r2SCAN meta-GGA run on AlBe₃CuO₅ (R3m), temperature: 300 finished: r2SCAN Boltzmann-transport lattice thermal conductivity κ_l along the best-conducting direction at 300 K = 116.35 W/mK, isotope-pure κ_ph at T = 300 K, averaged over directions (BTE, r2SCAN) = 92.12 W/mK, 4-phonon to total scattering rate ratio for heat-carrying modes (phonon BTE, r2SCAN, 300 K) = 4.4 %, κ-weighted median phonon MFP (r2SCAN, BTE, 300 K) = 53.0 nm, phononic thermal conductivity κ_ph parallel to the crystallographic a axis at 300 K from the BTE at the r2SCAN level = 116.35 W/mK, lattice thermal cond. κ_latt ∥ b (T = 300 K, r2SCAN, Boltzmann eq.) = 116.35 W/mK
r2SCAN meta-GGA run on Al₇Ti (P4/nmm) finished: B_0 = 103 GPa